1. PbInBr2Cl (Cmcm): r²SCAN+rVV10 a-axis hole mass m$_h$,a 0.61 m_e, effective mass of holes in the c direction 1.2 m_e, b-axis hole mass m$_h$,b 4.1 m_e
2. Ca3In2(SeO3)6 (R-3c): DFT-r2SCAN hole eff. mass (ab plane) 48 m_e, effective mass of holes in the c direction 14 m_e
3. MgHgP$_2$O$_7$ (P$\bar{1}$): DFT-r2SCAN effective mass of holes at 10° to the ac-plane normal 1.9 m_e, hole effective mass m$_h$* at 7° from [100] 3.5 m_e
4. Ra$_2$MnTaO$_6$ (I4/mmm): r²SCAN+U hole eff. mass (ab plane) 2.9 m_e, effective mass of holes in the c direction 0.37 m_e
5. Na3Ca2EuBiSb2 (Amm2): r²SCAN+rVV10 a-axis hole mass m$_h$,a 3.0 m_e
6. RbAc2PaS6 (R3): r²SCAN+rVV10 hole eff. mass (ab plane) 3.9 m_e, effective mass of holes in the c direction 4.1 m_e
7. K$_5$CuTeS$_2$ (P4/mmm): r²SCAN+rVV10 hole eff. mass (ab plane) 2.8 m_e, effective mass of holes in the c direction 6.4 m_e
8. Cs$_8$Ni$_3$O$_8$ (C2/m): r²SCAN+U+rVV10 b-axis hole mass m$_h$,b 3.3 m_e
9. C8H13I2NO (P21): r²SCAN+rVV10 b-axis hole mass m$_h$,b 9.8 m_e, hole eff. mass (18° from bc-plane normal) 18 m_e
10. RbBe$_2$PH$_2$ (Cmcm): DFT-r2SCAN a-axis hole mass m$_h$,a 0.59 m_e, effective mass of holes in the c direction 1.7 m_e, b-axis hole mass m$_h$,b 5.9 m_e
11. Na3Ca2RhO6 (C2/m): DFT-r2SCAN b-axis hole mass m$_h$,b 7.1 m_e, hole effective mass m$_h$* at 7° from [100] 12 m_e
12. YPO4 (Cmcm): DFT-r2SCAN a-axis hole mass m$_h$,a 1.4 m_e, b-axis hole mass m$_h$,b 4.0 m_e, effective mass of holes in the c direction 8.2 m_e